Simulation summary

The (11-20) surface of Cr2C in R-3m (5.5 Å film) was studied in r2SCAN meta-GGA, where its computed band gap equals 0.0 eV. a monoclinic Co3In2O8(110) slab in C2/m (14.8 Å thick layer) was studied in r2SCAN meta-GGA, where its computed band gap equals 0.0 eV. a tetragonal Sc2RuSn(110) slab in P4/mmm (6.8 Å thick layer) was studied in HSE06 hybrid DFT, where its computed band gap equals 0.0 eV. an orthorhombic Pb4S3Se(100) slab in Pmmn (10.5 Å thick layer) was studied in MGGAC, where its computed band gap equals 0.3 eV.